At the EV93 level, Co substituting for Ni in Ca4NiO6 (R-3c) (1 in 4) shows a net magnetic moment of the simulation cell (spin only) of 0.998 Bohr magnetons and a largest local magnetic moment (spin contribution) of 0.777 Bohr magnetons.
According to SCAN+rVV10, a substitutional rhenium impurity at the gallium site in hexagonal GaYO3 (P6_3cm, no. 185) (1 of 6 replaced) has a net magnetic moment of the simulation cell (spin only) of 4 Bohr magnetons and a largest local magnetic moment (spin contribution) of 2.997 Bohr magnetons.
According to DFT (PBEsol), a neutral Zn vacancy (4-fold site) in Zn2HfO4 (Imma) (28-atom cell) (remark: doubtful: the moment doesn't fit the electron count, so bands are partly filled on this k-mesh) has a net magnetic moment of the simulation cell (spin only) of 1.554 Bohr magnetons and a largest local magnetic moment (spin contribution) of 0.381 Bohr magnetons.
At the PBEsol+U level, a substitutional copper impurity at the cobalt site in rhombohedral CoSnF6 (cobalt tin fluoride) (R-3, no. 148) (1 of 4 replaced) shows a net magnetic moment of the simulation cell (spin only) of 10 Bohr magnetons and a largest local magnetic moment (spin contribution) of 2.814 Bohr magnetons.
According to r2SCAN meta-GGA, a neutral vanadium antisite on the magnesium site in rhombohedral MgIn2VO6 (magnesium indium vanadium oxide) (R3, no. 146) (40-atom supercell) has a net magnetic moment of the simulation cell (spin only) of 7 Bohr magnetons and a largest local magnetic moment (spin contribution) of 1.520 Bohr magnetons.
At the rVV10 level, a substitutional chromium impurity at the germanium site in orthorhombic copper germanate (1 of 6 replaced) (remark: not the ground state; doubtful: two programs disagree under rVV10) shows a net magnetic moment of the simulation cell (spin only) of 6 Bohr magnetons.
At the MS1 level, a neutral vacancy on the niobium sublattice in monoclinic aluminium niobate (AlNbO4) (C2/c, no. 15) (24-atom supercell) shows a net magnetic moment of the simulation cell (spin only) of 5 Bohr magnetons and a largest local magnetic moment (spin contribution) of 0.819 Bohr magnetons.
According to WC, a substitutional ruthenium impurity at the nickel site (site 1 of 2) in alpha-nickel molybdate (C2/m, no. 12) (1 of 4 replaced) has a net magnetic moment of the simulation cell (spin only) of 6 Bohr magnetons and a largest local magnetic moment (spin contribution) of 1.523 Bohr magnetons.
According to AM05, a neutral vacancy on the cesium sublattice in tetragonal Na2CsSbSe4 (I-42m, no. 121) (32-atom supercell) (remark: doubtful) has a net magnetic moment of the simulation cell (spin only) of 0.373 Bohr magnetons and a largest local magnetic moment (spin contribution) of 0.053 Bohr magnetons.
According to DFT (PBEsol), a neutral bromine antisite on the sulfur site in tetragonal NbCs2SBr5 (I4mm, no. 107) (36-atom supercell) has a net magnetic moment of the simulation cell (spin only) of 0.997 Bohr magnetons and a largest local magnetic moment (spin contribution) of 0.555 Bohr magnetons.
According to N12, a substitutional sulfur impurity at the oxygen site (5-fold site) in monoclinic Sr2CrNbO6 (strontium chromium niobium oxide) (C2/m, no. 12) (1 of 18 replaced) (remark: not the ground state) has a net magnetic moment of the simulation cell (spin only) of 9 Bohr magnetons and a largest local magnetic moment (spin contribution) of 2.643 Bohr magnetons.
According to HSE12s, a substitutional tellurium impurity at the silver site in delafossite silver indium oxide (14.3% Te doping) has a net magnetic moment of the simulation cell (spin only) of 1 Bohr magnetons and a largest local magnetic moment (spin contribution) of 0.210 Bohr magnetons.
According to r2SCAN meta-GGA, a substitutional silicon impurity at the nitrogen site in cubic copper(I) nitride (Cu3N) (Pm-3m, no. 221) (11.1% Si doping) has a net magnetic moment of the simulation cell (spin only) of 1 Bohr magnetons and a largest local magnetic moment (spin contribution) of 0.140 Bohr magnetons.
According to LDA+U, Re substituting for Nb in GdNbO4 (C2/c) (25% Re) has a net magnetic moment of the simulation cell (spin only) of 30 Bohr magnetons and a largest local magnetic moment (spin contribution) of 6.876 Bohr magnetons.
At the r2SCAN meta-GGA level, Sb substituting for S (site 2 of 2) in Sc3InS6 (R3) (1 in 24) shows a net magnetic moment of the simulation cell (spin only) of 1 Bohr magnetons and a largest local magnetic moment (spin contribution) of 0.353 Bohr magnetons.
At the DFT (PBEsol) level, a substitutional lithium impurity at the magnesium site in rhombohedral magnesium zirconate (MgZrO3) (R-3, no. 148) (1 of 8 replaced) shows a net magnetic moment of the simulation cell (spin only) of 1 Bohr magnetons and a largest local magnetic moment (spin contribution) of 0.098 Bohr magnetons.